With HSE06, we obtain for Au2PtZn (P4/mmm) a mean atomic volume of 16.0 A^3/atom.
With r2SCAN, we obtain for B3P2Sb (P-4m2) a mean atomic volume of 13.6 A^3/atom.
Calculations on OTi2Zr (Cmmm) with HSE06 yield a mean atomic volume of 14.6 A^3/atom.
With r2SCAN, we obtain for B2GeO3S3Zr (P1) a mean atomic volume of 17.5 A^3/atom.
Calculations on AsCaNPt (P4/nmm) with r2SCAN yield a mean atomic volume of 17.0 A^3/atom.
Calculations on Cu5Sn (F-43m) with r2SCAN+SOC yield a mean atomic volume of 13.4 A^3/atom.
Calculations on Al5N4P (I-4m2) with SCAN yield a mean atomic volume of 11.9 A^3/atom.
Calculations on S4W2Zn (Fd-3m) with HSE06 yield a mean atomic volume of 17.8 A^3/atom.
Calculations on MoRhTaW (P4mm) with PET-OMat-S (machine-learned potential) yield a mean atomic volume of 16.1 A^3/atom.
Calculations on AlFeRe2 (Pmmm) with r2SCAN (remark: doubtful) yield a mean atomic volume of 13.8 A^3/atom.
Calculations on NaGeSb (P63mc) with PET-OMat-S (machine-learned potential) yield a mean atomic volume of 28.6 A^3/atom.
Calculations on NbSb2Sn2Zr (P4mm) with HSE06 yield a mean atomic volume of 22.6 A^3/atom.
With PBEsol, we obtain for N4O2Ti3Zr (Cm) a mean atomic volume of 11.4 A^3/atom.
With PBEsol, we obtain for TlIn3P2Bi2 (C2) a mean atomic volume of 31.4 A^3/atom.
Calculations on Sr3Al2As3P (C2) (+2.4% uniaxial strain along [100]) with PBEsol yield a mean atomic volume of 26.1 A^3/atom.
With r2SCAN, we obtain for Ni3PdZn8 (Pm-3m) a mean atomic volume of 15.2 A^3/atom.
With PET-MAD-S 1.6 (machine-learned potential), we obtain for Ag2CdSe4Sn (I-42m) a mean atomic volume of 28.0 A^3/atom.
With PBEsol, we obtain for Al3As6Ga4P (R3m) ([0001] axis strained uniaxially by +3%) a mean atomic volume of 22.8 A^3/atom.
With rVV10, we obtain for GeS4Sc2 (R3m) a mean atomic volume of 22.2 A^3/atom.
Calculations on BaI4Sr (R-3m) with HSE12 yield a mean atomic volume of 45.3 A^3/atom.
Calculations on Mg3O4Zn (Pmm2) (P = 4 GPa) with PET-OMat-S (machine-learned potential) yield a mean atomic volume of 11.2 A^3/atom.
Calculations on Ba2O4V (I4/mmm) with optB86b-vdW yield a mean atomic volume of 14.7 A^3/atom.
With PET-MAD-S 1.6 (machine-learned potential), we obtain for Cl2Cs2F4Te (I4/mmm) a mean atomic volume of 30.2 A^3/atom.
Calculations on AgLiO (Cmmm) with HISS yield a mean atomic volume of 12.2 A^3/atom.